DFT results

defect chalcopyrite Al2CdTe4; PBEsol, with the gap widened to HSE06's; ion-clamped dielectric constant (E_g increased to the HSE06 value): 7.2; static dielectric constant with the band gap corrected to the HSE06 value: 9.7